Simulation summary

Q: What does r²SCAN give for Nb5Si2 (space group #12)?
A: The density is 7.24 g/cm³, the energy above competing phases is 274 meV/atom, the cohesive energy is 6.22 eV/atom and the states at Fermi level is 0.66 per eV per atom.

Task: estimate the r2SCAN+rVV10 result for HgInSbTe (space group #160).
Answer: density 6.64 g/cm³, energy above competing phases 74 meV/atom, cohesive energy 2.32 eV/atom and states at Fermi level 0.12 per eV per atom

Q: What does r2SCAN+rVV10 give for SnSe3 (space group #1)?
A: The density is 5.49 g/cm³, the energy above competing phases is 24 meV/atom and the cohesive energy is 3.20 eV/atom.

Q: What does r²SCAN give for AlTi2N3 (space group #156)?
A: The density is 4.63 g/cm³, the energy above competing phases is 120 meV/atom, the cohesive energy is 6.27 eV/atom and the states at Fermi level is 0.20 per eV per atom.

Task: estimate the r²SCAN result for Ta10Pt18B9 (space group #164) (nonmagnetic calculation).
Answer: density 18.17 g/cm³, cohesive energy 7.02 eV/atom and states at Fermi level 0.447 per eV per atom

Task: estimate the r2SCAN+rVV10 result for Bi2Cu2Se5 (space group #166).
Answer: density 6.98 g/cm³

Q: What does r²SCAN give for MoFePt2 (space group #139)?
A: The density is 15.49 g/cm³, the energy above competing phases is 79 meV/atom, the cohesive energy is 5.68 eV/atom and the states at Fermi level is 0.56 per eV per atom.

Task: estimate the r2SCAN+rVV10 result for MgBeS2 (space group #33).
Answer: density 2.24 g/cm³, energy above competing phases 68 meV/atom and cohesive energy 4.36 eV/atom